First-principles data

crystal  symmetry  case  functional  result
CdSn4Se5 (110) surface  No. 87  13.2-Å-thick slab  HSE06  IP 4.49 eV
Cu3Al4  R-3m  Sn substituting for Al (next to 6 Al and 6 Cu), 2.78% Sn  r²SCAN  average DOS within approximately ±0.4 eV of the Fermi level 0.305 states/eV per atom